Simulation summary

Crystal & System & Functional & Remark & EB(Cl 2p3/2) (EF = 0, calibrated to one experimental line) [eV] \\
\hline
bare Co(0001) & Cl atom (bonded to 3 Co of the surface) of the adsorbed product of the step BCl3 → BCl2* + Cl*, coverage 1.19 per nm² & PBEsol ΔSCF on r2SCAN+rVV10 geometries & its lab check passed, but had no case like this; the product may have lower forms & 198.78 \\